polar Pca2₁ ZrO2 containing Lu on 12.5% of cation sites together with compensating O-site vacancies on 3.12% of O sites, 0 GPa, Zr28Lu4O62 quasirandom supercell, single configuration | r²SCAN+rVV10 | crystal volume per cation-sublattice site: 34.30 Å^3 | average polar distortion amplitude per anion, measured from the fluorite positions: 0.225 Å
polar Pca2₁ Hf0.5Zr0.5O2 containing Mg on 3.12% of cation sites together with compensating O-site vacancies on 1.56% of O sites, (111) thin film under -3% biaxial strain, one quasirandom Zr16Hf15MgO63 supercell | r²SCAN+rVV10 | crystal volume per cation-sublattice site: 32.43 Å^3 | average polar distortion amplitude per anion, measured from the fluorite positions: 0.285 Å | average in-plane stress (positive = tensile, negative = compressive): -12.4 GPa
Sc:GaN (layered hexagonal, held planar, 25 cat.% Sc, full dopant columns along [0001]), σ = 0, Ga36Sc12N48 supercell | r²SCAN+rVV10 | crystal volume per cation-sublattice site: 23.05 Å^3 | axial ratio: 1.335
Dy-doped, O-deficient tetragonal ZrO2 (P42/nmc) with Dy on 12.5% of cation sites and compensating vacancies on 3.12% of O sites, 0 GPa, Zr28Dy4O62 quasirandom supercell, single configuration | r²SCAN+rVV10 | crystal volume per cation-sublattice site: 33.95 Å^3
monoclinic (P21/c) Hf0.5Zr0.5O2 with Ga on 6.25% of the cation sites and compensating vacancies on 1.56% of the O sites, clamped to the polar phase's (111) plane at +3% biaxial strain, in its own lowest orientation, one quasi-random Hf15Zr15Ga2O63 cell | r²SCAN+rVV10 | crystal volume per cation-sublattice site: 33.81 Å^3 | average in-plane stress (positive = tensile, negative = compressive): 0.2 GPa
polar Pca2₁ HfO2 containing Ni on 9.38% of cation sites together with compensating O-site vacancies on 4.69% of O sites, unstressed, one Hf29Ni3O61 SQS, +P to −P along the lowest unconstrained path located, 32 f.u. switched | r²SCAN+rVV10 | volume per cation site at the transition state: 32.86 Å^3 | theoretical band gap (at the transition state): 1.5 eV
tetragonal P42/nmc Hf0.5Zr0.5O2 with Mg and W substituting 3.12% and 3.12% of the cations, respectively, 0 GPa, Hf15Zr15MgWO64 quasirandom supercell, single configuration | r²SCAN+rVV10 | crystal volume per cation-sublattice site: 33.31 Å^3
wurtzite ZnO, (0001) film at -2% biaxial strain, lowest unconstrained path found for polarization reversal in 48 formula units | r²SCAN+rVV10 | volume per cation site at the transition state: 23.45 Å^3 | ratio of lattice constants c/a at the transition state: 1.715 | theoretical band gap (at the transition state): 1.2 eV
aluminum- and cerium-doped Pca2_1 HfO2 with the two dopants on 12.5% and 6.25% of the cation sites respectively and 3.12% of the O sites vacant for charge compensation, fully relaxed at zero stress, one Hf26Al4Ce2O62 special quasirandom structure, uniform switching path that exchanges the polar and spacer layers | r²SCAN+rVV10 | volume per cation site at the transition state: 33.29 Å^3 | theoretical band gap (at the transition state): 2.1 eV
boron-doped wurtzite Al0.75Sc0.25N (2.08% of cation sites), 0 GPa, Al35Sc12BN48 quasirandom supercell, single configuration | r²SCAN+rVV10 | crystal volume per cation-sublattice site: 22.21 Å^3 | axial ratio: 1.548 | average internal parameter u: 0.3917
Ba-doped, O-deficient tetragonal Hf0.5Zr0.5O2 (P42/nmc) with Ba on 3.12% of cation sites and compensating vacancies on 1.56% of O sites, on a (001) polar-phase template at +2% epitaxial strain, in its own energetically favored orientation, one Zr16Hf15BaO63 quasirandom configuration | r²SCAN+rVV10 (remark: the tetragonal cell is distorted, and is tetragonal only on average) | crystal volume per cation-sublattice site: 35.13 Å^3 | average in-plane stress (positive = tensile, negative = compressive): 6.2 GPa
tetragonal P42/nmc Hf0.5Zr0.5O2 with Al and W substituting 12.5% and 6.25% of the cations, respectively, 0 GPa, Hf13Zr13Al4W2O64 quasirandom supercell, single configuration | r²SCAN+rVV10 (remark: the tetragonal cell is distorted, and is tetragonal only on average) | crystal volume per cation-sublattice site: 32.97 Å^3
layered hexagonal phase of AlN with an ytterbium cation fraction of 33.3%, constrained to stay flat, 0 GPa, Al32Yb16N48 quasirandom supercell, single configuration | r²SCAN+rVV10 | crystal volume per cation-sublattice site: 23.62 Å^3 | axial ratio: 1.283
ytterbium-doped wurtzite GaN (25% of cation sites), 0 GPa, one Ga36Yb12N48 quasirandom supercell, spatially uniform +P to −P switching through P6_3/mmc | r²SCAN+rVV10 (remark: 4f levels left out) | volume per cation site at the transition state: 24.40 Å^3 | ratio of lattice constants c/a at the transition state: 1.358 | theoretical band gap (at the transition state): 1.5 eV
Ge-doped m-ZrO2 (P21/c), 6.25 cat% Ge, on a (111) polar-phase template at +2% epitaxial strain, in its own energetically favored orientation, one Zr30Ge2O64 quasirandom configuration | r²SCAN+rVV10 | crystal volume per cation-sublattice site: 33.85 Å^3 | average in-plane stress (positive = tensile, negative = compressive): -1.3 GPa
ferroelectric orthorhombic (Pca2_1) ZrO2 with 1.56% uncompensated oxygen vacancies (per O site), σ = 0, Zr32O63 supercell | r²SCAN+rVV10 | crystal volume per cation-sublattice site: 33.84 Å^3 | average polar distortion amplitude per anion, measured from the fluorite positions: 0.297 Å